Computed values

## 3C-SiC (space group F-43m), Mg on C's site, charge +1, 1 unpaired electron, Mg relaxed off the site, like an interstitial beside a vacancy
DFT (r2SCAN) results
remark: rough, as its electronic state depends on the k-points
Mg self-force constant along the softest principal axis: 11.6 eV/Å²
intermediate principal on-site spring constant k$_{mid}$ of magnesium: 19.9 eV/Å²
on-site spring constant k$_{max}$ of magnesium in the direction of greatest stiffness: 21.5 eV/Å²